Crystal	Space group	Case	Functional	Result
Pd3Se	Cmcm	-	DFT (r2SCAN)	lightness (L*) 80; CIELAB a* -2; b* value 3; C* 4
Sr3Cu2Ge4	C2/m	-	DFT (r2SCAN)	electronic DOS at the Fermi energy 0.40 per eV per atom
Sr2Ir	C2/m	193Ir Mössbauer spectrum	DFT (r2SCAN)	isomeric shift of iridium referred to Ir metal 1.84 mm/s
Sr2InGe	Amm2	-	DFT (r2SCAN)	real part of the dielectric function at 633 nm 6.5; imaginary part of the dielectric function at 633 nm 18
NiRuIr	Imm2	-	DFT (r2SCAN)	avg. Im ε_inter for λ from 800 to 2500 nm 101
Y3RhPt2In2Ge	Amm2	-	DFT (r2SCAN)	Vzz at the Rh nucleus -5.79 ×10²¹ V/m²; rhodium electric field gradient (EFG) asymmetry parameter 0.94; Vzz at the In nucleus 5.27 ×10²¹ V/m²; indium electric field gradient (EFG) asymmetry parameter 0.62; In quadrupolar coupling constant CQ (absolute value) 98.4 MHz; highest In NQR frequency 15.9 MHz
Y4Ni3Ge8	Pmm2	-	DFT (r2SCAN)	ε″ (interband, 3 eV) 14; ε″ (interband, 5 eV) 10
Y3In	Pm-3m	-	DFT (r2SCAN)	ε″ (interband, 0.5 eV) 41; ε″ (interband, 0.75 eV) 33; ε″ (interband, 1 eV) 30; ε″ (interband, 1.25 eV) 35; ε″ (interband, 1.5 eV) 35; ε″ (interband, 2 eV) 12
Rh12Si5	I4/m	-	DFT (r2SCAN)	nearest-neighbour Rh–Si distance 2.38 angstrom
Zr2RuAg	P4/mmm	-	DFT (r2SCAN)	σ_abs/V for a small spherical nanoparticle in water at λ = 400–700 nm 16 μm²/μm³; σ_abs/V for a small spherical nanoparticle in water at λ = 700–1350 nm 5.5 μm²/μm³
Cu3NbTe2Se2	Cmm2	-	r2SCAN+rVV10	splitting of the top two valence bands 0.02 eV
C6H4BrClO	P21/c	-	r2SCAN+rVV10	Br quadrupolar coupling constant CQ (absolute value) 579 MHz; highest Br NQR frequency 290 MHz; Vzz at the Cl nucleus 36.4 ×10²¹ V/m²; chlorine electric field gradient (EFG) asymmetry parameter 0.12; Cl quadrupolar coupling constant CQ (absolute value) 71.9 MHz; highest Cl NQR frequency 36.0 MHz